Calculated properties

| crystal | system | functional | remark | result |
|---|---|---|---|---|
| gas-phase reaction Nb(CH3)3Cl2 → Nb(CH3)Cl2 + C2H6 | - | r²SCAN+rVV10//PBE0-D3(BJ) | not checked against measurements | heat of reaction, ΔH, at 298 K 99.9 kJ mol⁻¹ |
| (2×2)-O/Ru(0001) (0.25 ML, hcp hollow) | surface Ru atom (bonded to O and 9 Ru, and to 2 C of the adsorbate; 0.9 Å below the adsorbate-free surface's top heavy atom) beside the adsorbed product of the step Ru(dmbd)(CO)3 → Ru(dmbd)(CO)2* + CO* (dmbd = 2,3-dimethylbutadiene), adsorbed at an areal density of 0.99/nm² | r²SCAN ΔSCF on r²SCAN+rVV10 geometries | its lab check passed, but had no case like this; the product may have lower forms | Ru 3d5/2 core-level binding energy (CLBE, Fermi-level reference, aligned to one measured peak) 280.25 eV; Ru 3d5/2 relative binding energy (substrate line set to zero) 0.26 eV; Ru 3d5/2 XPS shift due to initial-state effects, measured from the substrate's own peak 0.25 eV; core-hole screening contribution to the Ru 3d5/2 BE shift relative to the substrate signal 0.01 eV |
| clean (-111) face of HfO$_{2}$ in the monoclinic phase | Cl atom (in Cl3Si; bonded to Si) of reacted SiCl4 (split into Cl3Si (on Hf and O) and Cl (on Hf)), adsorbed at an areal density of 0.76/nm² | HSE06 ΔSCF on r²SCAN+rVV10 geometries | not checked against measurements; other products may be lower | ΔE$_{B}$(Cl 2p3/2) relative to Si-bonded Cl in SiCl$_{4}$ gas -0.85 eV |
| clean InAs(110) | reaction Al(CH3)3(g) → Al(CH3)2* + CH3* (dissociative adsorption; Al(CH3)2 goes to the As atom and CH3 to the In atom) at two bonded surface atoms (bare In and bare As), 1.57 nm² cell | RPBE//r²SCAN+rVV10 | r2SCAN+rVV10 missed its lab check on barriers | activation barrier from the adsorbed state 0.36 eV; ΔE$_{TS}$ with reactants at infinite separation as reference 0.29 eV; reverse barrier height E$_{b}$,rev 0.12 eV |